First-principles data

Crystal & Symmetry & System & Functional & Remark & Result \\
\hline
SSeZn$_2$ & P-4m2 & +0.5% (001) biaxial strain & Stillinger-Weber (force field) & - & strain energy E$_s$ 0.335 meV per atom; half-trace of the in-plane stress tensor (compression negative) 0.503 GPa \\
In$_3$N$_7$Sc$_4$ & R-3m & -1% (0001) biaxial strain & GGA-PBE & - & strain energy E$_s$ 3.449 meV per atom; half-trace of the in-plane stress tensor (compression negative) -4.401 GPa \\
Si$_5$Sn & P3m1 & +2.4% (0001) biaxial strain & GFN1-xTB (tight binding) & - & strain energy E$_s$ 11.84 meV per atom; half-trace of the in-plane stress tensor (compression negative) 3.227 GPa \\
Co$_7$Ge$_6$Hf$_4$ & Im-3m & under biaxial strain of -4.5% in the (001) plane, other dimensions fixed & PET-MAD-S 1.6 (machine-learned potential) & - & strain energy E$_s$ 81.50 meV per atom; half-trace of the in-plane stress tensor (compression negative) -23.55 GPa \\
silver tantalate (AgTaO$_3$) & R-3c & ε_[1-100] = +4.5%, uniaxial & SevenNet-0 (machine-learned potential) & - & strain energy E$_s$ 5.943 meV per atom; uniaxial stress σ (positive in tension) 5.101 GPa \\
BiCl$_2$CuS & Cmcm & ε_[010] = -3%, uniaxial & GGA-PBEsol & doubtful: it relaxed to a cell whose proportions differ from the given one's by over 8% & strain energy E$_s$ 1.604 meV per atom; uniaxial stress σ (positive in tension) -0.903 GPa \\
AsGa$_3$P$_2$ & Cc & -3% (001) biaxial strain & PET-OMat-S (machine-learned potential) & - & strain energy E$_s$ 21.58 meV per atom; half-trace of the in-plane stress tensor (compression negative) -5.505 GPa \\
zinc-blende GaN & F-43m & -1.2% biaxial strain in the (110) plane & GFN1-xTB (tight binding) & - & strain energy E$_s$ 2.368 meV per atom; half-trace of the in-plane stress tensor (compression negative) -2.486 GPa \\